A surface Zn atom (bonded to 4 O; 2.6 Å below the adsorbate-free surface's top heavy atom) beside intact adsorbed ZnCl2 on amorphous InGaZnO₄ with a surface OH density of 6.9 nm⁻² (θ = 0.86 nm⁻²) was studied in r²SCAN+rVV10 (remark: one small patch, and a learned potential made the glass; the surface is metastable, as it has a lower form; a bond of the surface opens), where its minimum Zn–O bond length equals 1.90 angstrom and its d_max(Zn–O) equals 2.04 angstrom.

A surface Zn atom (bonded to 3 O, and to S of the adsorbate; 1.1 Å below the adsorbate-free surface's top heavy atom) beside reacted EtSH (split into C2H5S (on Zn) and H (on O)) on hydroxylated (0001) surface of wurtzite ZnO with 5.6 bridging OH groups per nm² (θ = 0.92 nm⁻²) was studied in r²SCAN+rVV10 (remark: the slab has an unscreened polarization field; other products may be lower), where its minimum Zn–O bond length equals 2.01 angstrom, its d_max(Zn–O) equals 2.03 angstrom and its Zn–S(ads) bond length equals 2.30 angstrom.